DFT results

scalar-relativistic r2SCAN gives an isolated pair of neutral Fe and As atoms (lowest electronic state found) an energy gap between the two lowest electronic configurations found at 1.6 Å of 0.16 eV, an energy gap between the two lowest electronic configurations found at 1.8 Å of 0.06 eV and an energy gap between the two lowest electronic configurations found at 2 Å of 0.10 eV.

PBE0-D3(BJ)//ωB97X-D3(BJ) predicts that the pre-reaction adduct MoO2Cl2·C6H5OH that goes on to form MoO(OC6H5)(OH)Cl2 in the gas phase (singlet; second reactant: a molecular model of a phenolic hydroxyl; surface modeled: an oxidised carbon mask, or a resist) (remark: not checked against measurements) has a ΔH_298 with respect to the isolated reactants of -27.9 kJ mol⁻¹.

r2SCAN+rVV10 predicts that wurtzite Al0.67Sc0.33N with Ca on 4.17% of the cation sites and O on 4.17% of the anion sites (stress-free, one quasi-random Al30Sc16Ca2N46O2 cell, single domain) (remark: not checked against measurements) has a stiffness tensor element c11 of 296 GPa, a stiffness tensor element c12 of 155 GPa, a stiffness tensor element c13 of 132 GPa, a stiffness tensor element c33 of 183 GPa and a stiffness tensor element c44 of 103 GPa.

ωB97M-V/C-PCM//B3LYP-D4 gives Hf–O bond cleavage in the hafnium silicate cluster model Hf(OH)3–OSi(OH)3 by HF with H3O⁺ in aqueous solution (3 further explicit waters, etchant at 1 mol/L, its parts already together, a path on which the metal first binds the new group) (remark: this method missed its lab check; includes the metal's uptake of water; the metal may hold too few waters; forms with a further bridge, which can be much lower, were left out) a free energy of the product complex with respect to the isolated reactants at 25 °C of -119.7 kJ mol⁻¹.

HSE06-D3(BJ)//r2SCAN+rVV10 with a CCSD(T) cluster correction gives the etch step (*N)2(*NH)SnF + HF(g) + H2O(g) → (*N)2SnF2···*NH2 + H2O(g) (HF adding across the Sn-N back bond (to *NH), with H2O as the proton's relay; Sn in place of the reacting Si atom) on β-Si3N4(0001) with 6.0 NH2 and 6.0 NH per nm² (1.50 nm² cell) (remark: not checked against measurements) a total binding energy of the two coadsorbed reactants relative to the free molecules and surface (negative if bound) of -1.19 eV, an energy of reaction for infinitely separated reactants and products of -1.02 eV, an energy change on forming the adsorbed products from the separated reactants of -1.47 eV and an E_des of the gaseous product of 0.44 eV.

r2SCAN+rVV10 predicts that the etch step (*Ge)2SiCl2 + HCl(g) → (*Ge)SiCl3 + *GeH (HCl breaking the Si-Ge back bond; once the site has reacted with 1 HCl) on Si0.5Ge0.5(100)(2×1) with two Cl per dimer (one on each atom) (at the Si that starts bonded to Cl at 2.05, Cl at 2.07, Ge at 2.40 and Ge at 2.41 Å, whose 2.41 Å bond breaks, 1.22 nm² cell) (remark: includes the strain of a crowded layer; its k-points omit Γ, so the gap may be too wide; one random arrangement of the alloy) has an energy of the highest occupied state of the initial slab, referenced to vacuum of -6.29 eV and a lowest unoccupied level of the slab relative to the vacuum level before reaction of -4.81 eV.

HSE06 on r2SCAN geometries gives an O atom (neighbours Ga at 1.89 Å (which has 4 O), Ga at 1.91 Å (5 O), Zn at 2.02 Å (4 O); 2.48 Å from the defect) at interstitial H (charge -1; as H on metal; nearest metals Zn at 1.6 Å, Ga at 1.7 Å, Zn at 3.0 Å, Zn at 3.2 Å and Ga at 3.3 Å) in amorphous InGaZnO4 (a-InGaZnO4) (remark: such values missed their lab check; a learned potential made the glass; usually not the lowest form at this charge) a ¹⁷O quadrupolar coupling constant C_Q of 5.60 MHz and an electric-field-gradient (EFG) asymmetry η of 0.14.

rev-vdW-DF2 on r2SCAN+rVV10 geometries gives one Mn atom on substrate-free monolayer 1H-MoSe2 with a Mo-centred vacancy complex that includes all six Se neighbours, three from each face (remark: the same calculation in r2SCAN+rVV10 missed its lab check; the empty opening is metastable) a penetration transition-state energy vs. free atom of -4.31 eV and an energy change from an adatom on the pristine sheet to the transition state for crossing the sheet of -3.70 eV.

transition-state theory on rev-vdW-DF2//r2SCAN+rVV10 predicts that bis(ethylcyclopentadienyl)ruthenium adsorbed on a full inhibitor layer of 2,2,6,6-tetramethyl-3,5-heptanedione (enol) (bound by Hthd → C11H19O2* + ½ H2; 1.3 per nm²), less one molecule per cell, on clean Cu(111) (1.48 nm² cell, gas at 10 Pa) (remark: not checked against measurements; the inhibitors move aside, over an unknown barrier; with estimated vibrations) has a log10(equilibrium coverage) of the molecularly adsorbed species at 250 °C, as a fraction of sites and with reactions neglected of -5.5.

ωB97M-V//ωB97X-D3(BJ) predicts that the gas-phase dissociative electron attachment e⁻ + TaCl3(NH2) → TaCl2(NH2) + Cl⁻ (remark: not checked against measurements; a ground state's spin is unsure; spin-contaminated) has a 0 K thermochemical threshold energy of 0.82 eV.

r2SCAN+rVV10//rev-vdW-DF2 predicts that the elementary step CCCHCO* + * → CHCC* + CO* on Ru(10-11) (remark: not checked against measurements) has a ΔE_rxn (species adsorbed separately) of -0.79 eV.

RPBE on rescaled r2SCAN geometries predicts that Ta in Im-3m has a bulk density of states at the Fermi energy of 1.33 states/(eV atom).

HSE06 hybrid DFT gives Pt_Si-As_Si in c-Si (charge -1, spin 1, about C3v symmetry, nucleus: Si with 4 Si at 2.35 to 2.36 Å, 5.99 Å from the atom with the most spin, mean of 3 alike) (remark: the ground state is unsure; sensitive to the k-mesh) a local spin population from Voronoi analysis of 0.012 electrons, a net s-electron spin within the atom's projector augmented-wave sphere of 0.001 electrons and a spin-up minus spin-down p occupation in the atom's PAW sphere of 0.005 electrons.

rev-vdW-DF2 predicts that cyclo[CCCCHCHCH]_ad → CCHCHCHCC_ad on the (321) surface of Mo (remark: the barrier may be too low, as DFT didn't follow the whole path) has a stretched C–C distance of the dissociating bond in the transition state of 2.07 angstrom, a magnitude of the TS imaginary frequency with the slab atoms held fixed of 135 1/cm, a net Bader charge on the adsorbate in the activated complex of -2.32 e and a zero-point energy correction to the forward activation energy of -0.05 eV.

detailed balance with unit sticking on rev-vdW-DF2 predicts that (CH3)3CNH2 on Ir(111) (remark: this method missed its lab check on binding energies) has a log₁₀ of the desorption rate coefficient in s⁻¹ at 200 °C of 1.7, a log₁₀ of the desorption rate coefficient in s⁻¹ at 300 °C of 4.4 and a log₁₀ of the desorption rate coefficient in s⁻¹ at 400 °C of 6.3.

RPBE at r2SCAN's lattice predicts that H_i-Si_Ga in zinc-blende AsGa (charge 0, C3v symmetry, local vibrational mode: the 3rd highest of 3, 2-fold degenerate) has a vibrational wavenumber in the harmonic approximation using a cell with 64 sites and a single k point of 394 1/cm.